We ran PBE on a (110) slab of B2 WMo (9.0 Å film) and found that its density of states within about 0.2 eV of the Fermi energy is 0.879 states/eV per atom. We ran PBEsol on a (100) slab of Si3CGe2 [Imm2] (7.2 Å film) and found that its density of states within about 0.2 eV of the Fermi energy is 0.139 states/eV per atom. When a (11-20) slab of CoPd [R-3m] (5.3 Å film) is calculated with PBEsol, the density of states within about 0.2 eV of the Fermi energy is 1.235 states/eV per atom, the spin polarization around the Fermi energy is -77.55 % and the highest spin moment of any atom is 2.005 Bohr magnetons. We ran PBE on the (110) surface of MnAu2Al [Fm-3m] (4.5 Å film) and found that its density of states within about 0.2 eV of the Fermi energy is 0.486 states/eV per atom, its spin polarization around the Fermi energy is -5.33 % and its highest spin moment of any atom is 4.043 Bohr magnetons. When the (10-10) surface of MnNbP2 [P-3m1] (11.5 Å film) is calculated with optB86b-vdW, the density of states within about 0.2 eV of the Fermi energy is 0.637 states/eV per atom, the spin polarization around the Fermi energy is -18.79 % and the highest spin moment of any atom is 2.910 Bohr magnetons. We ran LDA on the (110) surface of L10 AuCu [P4/mmm] (4.0 Å film) and found that its density of states within about 0.2 eV of the Fermi energy is 0.337 states/eV per atom. We ran PBE on a (100) slab of CoAuSi2 [Pmn21] (5.3 Å film) and found that its density of states within about 0.2 eV of the Fermi energy is 0.501 states/eV per atom. When a (100) slab of FeB-type hafnium monosilicide (10.3 Å film) is calculated with RPBE, the density of states within about 0.2 eV of the Fermi energy is 0.464 states/eV per atom. When a (100) slab of Pd2GeSi [Pmn21] (7.0 Å film) is calculated with PBE, the density of states within about 0.2 eV of the Fermi energy is 0.375 states/eV per atom. When a (100) slab of TiCoSi [Pnma] (9.2 Å film) is calculated with PBE, the density of states within about 0.2 eV of the Fermi energy is 0.832 states/eV per atom. When TaNb2C3 [P-3m1] is calculated with r2SCAN+rVV10, the density of states within about 0.2 eV of the Fermi energy is 0.316 states/eV per atom. When a (10-10) slab of TaSiC2 [P63mc] (11.1 Å film) is calculated with PBE, the density of states within about 0.2 eV of the Fermi energy is 0.206 states/eV per atom. We ran AM05 on the (110) surface of V5S4 [I4/m] (6.3 Å film) and found that its density of states within about 0.2 eV of the Fermi energy is 1.018 states/eV per atom. When titanium monosilicide [Cmmm] is calculated with RPBE, the density of states within about 0.2 eV of the Fermi energy is 0.592 states/eV per atom and the mean magnitude of the group velocity on the Fermi surface is 4.482 10⁵ m/s. We ran optB88-vdW on a (0001) slab of hcp zirconium (12.8 Å film) and found that its density of states within about 0.2 eV of the Fermi energy is 1.252 states/eV per atom. We ran PBEsol on a (001) slab of rock salt yttrium monobismuthide [Fm-3m] (12.5 Å film) and found that its density of states within about 0.2 eV of the Fermi energy is 0.141 states/eV per atom.